Calculated properties

According to r2SCAN+rVV10, the reaction N-H* + WF6 → N-WF5* + HF (first ligand exchange) on TiN(111) terminated by a full NH layer at the next N lattice sites (cell cross-section 0.93 nm² parallel to the surface) (remark: this method missed its lab check on barriers; a higher saddle may lie on the way; a lower path may exist) has an activation barrier (from the adsorbed state) of 1.66 eV and a transition-state energy (relative to the separated reactants) of 0.42 eV.
According to HISS, interstitial N in monoclinic ZrO2 (space group P21/c) (net spin 1 μB at charge +2 and 0 μB at charge +1) (remark: this method missed its lab check) has a transition level above valence band (+2/+1) of 2.75 eV and a transition level below conduction band (+2/+1) of 3.38 eV.
At the LC-ωPBE-D3(BJ)/SMD//B3LYP-D4 level, the aqueous oxidation of the Ge-Ge bond of Ge(OGeH3)(GeH3)2-GeH3 (a cluster model of germanium under its native oxide) by H2O2 (3 additional explicit water molecules, 1 M etchant, single-step oxidation) (remark: this method missed its lab check; ωB97M-V's barriers for Ge and SiGe are far above those from measured etch rates) shows a Gibbs energy barrier at 25 °C (largest rise from the reactants or any minimum reached first) of 172.0 kJ/mol and a log10 of the Eyring rate per bond in s⁻¹ (25 °C, 1 mol/L of etchant) of -17.3.
According to r2SCAN+rVV10, a C atom (in a molecule with no bond to the surface; bonded to 3 H and Hf; one of 2 alike) of intact adsorbed HfCp2Me2 on amorphous Al2O3 surface at a coverage of 7.2 OH per nm² (areal coverage of 0.90 per square nanometer) (remark: one small patch, and a learned potential made the glass; the surface is metastable, as it has a lower form) has a bond length C-H of 1.10 Å, a bond length C-Hf of 2.24 Å and a height above the adsorbate-free surface's top heavy atom of 4.1 Å.
At the r2SCAN meta-GGA level, an H atom (neighbours Zn at 1.68 Å (which has 3 O), Zn at 1.68 Å (3 O); nearest O at 2.87 and 2.94 Å) at an O vacancy holding one H (charge 0; as H on metal; the missing O was bonded to 1 In and 2 Zn; nearest metals Zn at 1.6 Å, Zn at 2.0 Å, In at 2.1 Å, Zn at 3.8 Å and In at 4.0 Å) in low-density a-InGaZnO4 model with ρ = 5.24 g·cm⁻³ (remark: not checked against measurements; a learned potential made the glass; it may ionize in a larger cell; this form is never the stable one in HSE06) shows an isotropic ¹H hyperfine coupling of 105 MHz, a principal ¹H hyperfine value (smallest in size) of 100 MHz, a principal ¹H hyperfine value (middle in size) of 101 MHz and a principal ¹H hyperfine value (largest in size) of 114 MHz.
According to HISS, Zn_Si defect near the interface between amorphous SiO2 and the amorphous InGaZnO4 beneath it (1.1 Å into the amorphous SiO2 from interface 1, at a site bonded to 4 O, Fermi level at the VBM of amorphous InGaZnO4, against hcp Zn and Si) (remark: one site in one model; includes a wider rearrangement of the stack; not converged with the cell's size; a hybrid's energy for a metal is a doubtful reference; not checked against measurements) has a formation energy (charge 0) of 7.83 eV, a formation energy (charge -1) of 9.56 eV and a formation energy (charge -2) of 11.37 eV.
At the HSE06 hybrid DFT level, interstitial C near the interface of HfO2/SiO2 on Si(001) (model 2) (0.1 Å into the amorphous SiO2 from interface 3, the second interface of SiO2 with HfO2, bonded to 2 O + 1 Si at charge +2, bonded to 1 Hf + 1 O + 1 Si at charge -1) (remark: one site in one model) shows a net spin moment (charge state +2) of 0.00 μB, a length of the C atom's shortest bond, to O (charge state +2) of 1.253 Å and an intrinsic atomic orbital (IAO) charge of the C atom (charge state +2) of 0.31 e.
According to DD-PBE0, substitutional Cl on the O site in amorphous In-Ga-O (In:Ga = 2:1) (remark: a learned potential made the glass; not checked against measurements; a lower hop is often missed; one hop doesn't show how mobile it is) has a standard deviation over sites of the lowest single-hop barrier (charge +1, Cl moves to another place) of 0.60 eV.
At the DFT (PBEsol) level, the band of the Zn-S stretch of SH bonded to Zn (one mode per cell) at the reacting site before the step S-H* + MoO2Cl2 → S-MoO2Cl* + HCl on mixed adlayer of H2S, SH and H on sphalerite-structure ZnS(110), formed by adsorbing one molecule per top-layer Zn and dissociating a third of the molecules (cell covering 1.2 square nanometres) shows a mean length of the stretching bonds of 2.287 Å.
At the r2SCAN on r2SCAN+rVV10 geometries level, an N atom (in C6H16NSi; bonded to 2 C and Si) of reacted SiH3(NiPr2) (split into C6H16FNSi (with F from the slab, with no bond to the surface) and H (on Si)) on 2×1-reconstructed Si(100) slab with both atoms of every dimer singly F-terminated (areal coverage of 0.85 per square nanometer) (remark: other products may be lower) shows a Bader charge of N (ground state) of -1.56 e, a Bader charge of N (with the core hole, counting its charge) of -1.33 e and an adsorbate's gain of Bader electrons with the core hole (which overstates the charge transfer) of 0.09.
At the rev-vdW-DF2 level, the reaction Al(CH3)* → Al* + CH3* on Al/Ru-terminated RuAl(110) (remark: this method missed its lab check) shows an activation barrier from the adsorbed reactant of 0.88 eV.
According to RPBE//rev-vdW-DF2, the reaction SiH2Cl2* → SiH2Cl* + Cl* on Si-terminated TaSi2(10-12) precovered with 7.9 CH3 per nm² (1.53 nm² of surface per periodic cell) (remark: the layer has a lower arrangement that the search missed; the surface itself rearranges; the layer rearranges into a higher form than its reference, and a lower one may exist; the barrier may be far too high, as the top wasn't joined to the reactant; no saddle, as the path falls straight to the products; further bonds break past the saddle) has an energy of the proposed path's top relative to the gas-phase reactant of 3.50 eV.
According to r2SCAN+rVV10, the band of the skeletal bend at C bonded to three C and Pt (mixed with the skeletal bend at CH bonded to two C and Pt; the higher in wavenumber of 2 such; one mode per cell) at the reacting site after the step Pt(MeCp)Me3 → Pt(MeCp)Me2* + Me* on Ru(0001) covered by a quarter monolayer of hcp-hollow O in a (2×2) structure (cell covering 1.0 square nanometres) (remark: not checked against measurements; the product may have lower forms) has an infrared intensity (per cell, field normal to the surface) of 0.7 km/mol.
According to r2SCAN with semicore states, an O atom (bonded to 2 In and 1 Zn at 1.97 to 2.14 Å) in amorphous In-Zn oxide (In:Zn = 2:1) (defect-free, quenched sample 6) (remark: such values missed their lab check; a learned potential made the glass) has a quadrupole coupling C_Q of ¹⁷O of 2.89 MHz.
At the r2SCAN meta-GGA level, As on Ga's site next to interstitial H in zinc-blende GaAs (space group F-43m) (net spin 0 μB at charge +1 and 1 μB at charge 0, in a metastable form at charge +1) (remark: one charge is never the lowest (negative U); such energies were too low in their lab check) shows a vertical emission energy if radiative (electron capture at charge +1) of 0.44 eV, a vertical photoionization energy (electron release from charge 0) of 0.66 eV, a vertical emission energy if radiative (hole capture at charge 0) of 0.30 eV and a vertical photoionization energy (hole release from charge +1) of 0.51 eV.
According to r2SCAN meta-GGA, an O atom (bonded to 2 Ga and 1 Zn; to 2 Ga without the defect; 3.86 Å from the defect) at interstitial H (charge -1; as a hydroxyl; nearest metals Zn at 2.3 Å, Zn at 2.4 Å, Ga at 2.5 Å, Ga at 2.6 Å and Zn at 2.7 Å) in amorphous mixed oxide of indium, gallium and zinc in the atomic proportions 2:3:1 (remark: not checked against measurements; a learned potential made the glass; metals trap two of the electrons, and in HSE06 such forms are almost never as stable as charge +1; without the cell's charged background, about 0.2 eV higher per unit of positive charge; with the core hole its sign may differ) has an initial-state O 1s binding-energy shift (relative to its element's mean in the defect-free film) of 0.16 eV and an initial-state O 1s binding-energy shift (relative to the same atom without the defect) of 0.78 eV.
According to r2SCAN+rVV10, the reaction NH2N(CH3)2(g) → NH2* + N(CH3)2* (dissociative adsorption; NH2 goes to the Al rest atom and N(CH3)2 to the Al adatom) at an adatom and the nearest rest atom (bare Al and bare Al) on clean AlN(0001)-(2×2) surface with Al adatoms (calculated in a cell of 1.00 square nanometers) (remark: not checked against measurements) has an adsorption energy before reaction (negative if bound) of -1.82 eV and a reaction energy (from the separated reactants to the product) of -4.69 eV.
At the r2SCAN+rVV10 level, the band of the bend of OH bonded to Hf and Si (mixed with the Si-O stretch of OH bonded to Si; bend of OH bonded to Si; the higher in wavenumber of 2 such; 2 modes per cell) at the reacting site before the step Hf-O-H* + AlMe3 → Hf-O-AlMe2* + CH4 (earlier: HfCl4 binds at O-H and loses Cl as HCl, then H2O replaces the grafted group's Cl with OH, releasing HCl (three times)) on (101)-oriented alpha-cristobalite SiO2 with 4.9 Q3 Si-OH surface sites per nm² (cell covering 1.6 square nanometres) shows a share of the named motion in the band of 36 %.
At the HSE06 (partly with r2SCAN force constants) + T-matrix and Boltzmann transport level, W on Ga's site in wurtzite GaN (space group P63mc) (charge +1, 2 unpaired electrons, no free-carrier scattering, 1e20 defects/cm³) (remark: the same calculation in r2SCAN missed its lab check on dopants that give free carriers; leaves out scattering by the defect's spin or reorientation; from a small supercell, whose images affect the defect strongly) shows a mean phonon-defect scattering rate from the mass change alone (1 THz) of 0.13 ns⁻¹, a mean phonon-defect scattering rate from the mass change alone (1.5 THz) of 0.82 ns⁻¹, a mean phonon-defect scattering rate from the mass change alone (2 THz) of 3.6 ns⁻¹, a mean phonon-defect scattering rate from the mass change alone (3 THz) of 66 ns⁻¹, a mean phonon-defect scattering rate from the mass change alone (4 THz) of 90 ns⁻¹ and a mean phonon-defect scattering rate from the mass change alone (6 THz) of 33 ns⁻¹.
At the PBEsol ΔSCF on r2SCAN geometries level, Ba on Hf's site next to S on O's site in monoclinic HfO2 (space group P21/c) (charge -2, on the O site with 3 Hf at 2.04 to 2.14 Å, atom: Ba with 6 O at 2.37 to 2.67 Å and 1 S at 2.87 Å, part of the defect) (remark: such values missed their lab check, which had only other elements) shows a core-level Ba 3d binding-energy shift (relative to Ba on Hf's site at charge -2) of 0.07 eV.
At the r2SCAN+rVV10 level, antipolar orthorhombic Hf0.5Zr0.5O2 (Pbca) with 3.12 cat.% Al, 3.12 cat.% Gd and charge-compensating oxygen vacancies (1.56% of O sites) (fully relaxed, single Hf15Zr15AlGdO63 SQS) shows a mean Bader charge of Al of 2.59 e, a mean Bader charge of Hf of 2.73 e, a mean Bader charge of Zr of 2.68 e, a mean Bader charge of Gd of 2.21 e and a mean Bader charge of O of -1.36 e.
According to r2SCAN with semicore states, a Ga atom (bonded to 4 O at 1.84 to 1.89 Å) in amorphous In-Ga-Zn oxide (In:Ga:Zn = 10:1:1) (defect-free, quenched sample 5) (remark: such values missed their lab check; a learned potential made the glass) has a quadrupole coupling C_Q of ⁷¹Ga of -16.4 MHz.
According to HSE06-D3(BJ) on r2SCAN+rVV10 geometries, bilayer MoSi2N4 with parallel layers, slid halfway from AbBcBbA BcCaCcB toward AbBcBbA CaAbAaC stacking (under a normal load of 2 GPa, stacking sequence read from the bottom, uppercase = anion) (remark: not checked against measurements; sensitive to the layer spacing, which this method didn't relax) has an energy (enthalpy) relative to AbBcBbA BcCaCcB stacking of 24.56 meV per unit cell.
At the TASK on r2SCAN geometries level, yttrium-doped cubic SrTiO3 (space group Pm-3m), 3.7% Sr-site substitution, 6.2×10²⁰ cm⁻³ (periodically doped with neutral impurities, r2SCAN cell parameters from before doping, excluding SOC) (remark: not checked against measurements; forms that distort the whole host were lower) shows a Fermi level above the conduction band edge of 0.103 eV.